Calculated properties

- Si₃H₈ adsorbate on the NiSi(111) slab with mixed Ni–Si termination and a pre-existing Cl adlayer of 6.9 atoms/nm², in-plane cell area 1.16 nm²: RPBE//rev-vdW-DF2 (remark: the same calculation in rev-vdW-DF2 missed its lab check on clean surfaces; an adsorbed state may be short-lived) ΔE_ads (negative for stable adsorption) 0.64 eV
- a-InGaZnO (In:Ga:Zn = 1:2:1), O atom (bonded to 1 In, 2 Ga and 1 Zn at 1.82 to 2.16 Å), undefected host, quenched structure no. 5: r2SCAN with semicore states (remark: such values missed their lab check; a learned potential made the glass) ¹⁷O C_Q -2.37 MHz
- (2×1) Ge(100) with H on every dimer atom, one each, after 4.7 nm⁻² of the H is displaced by Cl, removal of one surface atom as GeCl4(g), surface area of 1.28 nm² per cell: r2SCAN+rVV10 (remark: not checked against measurements; an upper bound) minimum removal energy over the sites sampled, any ligands coming from the surface 4.81 eV
- Al (space group No. 225), vacancy-trapped iodine, equilibrated vacancies, P_HI = P_H₂ = 1 bar, provided no compound phase forms: RPBE on rescaled r2SCAN geometries (remark: not checked against measurements) log10 of the equilibrium concentration of dissolved I in atoms per host atom at 100 °C -48.0, log10 of the equilibrium concentration of dissolved I in atoms per host atom at 400 °C -28.8, log10 of the equilibrium concentration of dissolved I in atoms per host atom at 800 °C -19.8